B3 C1 V3(001) surface in #63, thickness t = 5.9 Å
functional: HSE06
calculated band gap: 0.0 eV

post-perovskite magnesium metasilicate, Cr(Si) center, 8.33% Cr doping
functional: PBEsol
calculated gap between filled and empty levels: 0.388 eV

barium palladium chloride (BaPdCl4) in #60, (010) facet, thickness t = 18.6 Å
functional: r2SCAN
surface energy: 0.2 J/m2

As1 Li1 Mn1 O5 in #2
functional: WC
calculated widest gap near the Fermi level: 0.565 eV
calculated gap between filled and empty levels: 0.565 eV

Ti-Au-Zn compound TiAuZn2, (110)-oriented film, ~9 Å thick, outermost Zn replaced by Mg
functional: PBEsol
calculated band gap: 0.0 eV

Sb3Te2Se2 in C2/m
functional: r2SCAN
shortest distance between two atoms: 2.835 Å

Hf-Pt-Pd compound Hf2Pt3Pd, (110)-oriented film, ~7 Å thick, outermost Pd replaced by Ni
functional: HSE06
density of states within about 0.2 eV of the Fermi level: 0.280 states/eV per atom

Pd-Au-In compound Pd4Au3In2 in #12, (001) facet, thickness t = 8.3 Å
functional: HSE06
work function: 4.7 eV

scandium palladium antimonide (ScPd6Sb) in #123, Va(Sc)⁰ center, calculated in a cell of 32 atoms
functional: r2SCAN
mean outward shift of the defect site's first shell of neighbours: -0.007 Å
largest shift of a host atom: 0.041 Å

palladium silver telluride (Pd3AgTe) in #11, (010) facet, thickness t = 7.1 Å
functional: HISS
work function: 4.9 eV

Au-Ag-Zn compound Au2Ag3Zn6 in #12
functional: PET-OMat-S (machine-learned potential)
energy of formation: -0.1 eV/atom

IrCo2 in C2/m, (001) surface, 11.6 Å film
functional: r2SCAN
net moment: 1.5 μB/atom

Ag8Sn3 in C2/m, (100) surface, 13.6 Å film
functional: PBEsol
density of states within about 0.2 eV of the Fermi level: 0.300 states/eV per atom

iridium cobalt germanide (Ir2CoGe4), (110)-oriented film, roughly 10 angstroms thick, using the ordered phase's crystallographic axes, outermost germanium atoms replaced by aluminum
functional: HSEsol
calculated band gap: 0.0 eV

Ba-Ir-Cu compound BaIrCu in #12
functional: r2SCAN
shortest distance between two atoms: 2.443 Å

Ca2MgPt4Ge3 in C222, Au substituting for Pt (site 2 of 3), 1 in 12
functional: r2SCAN
substitution energy: 1.0 eV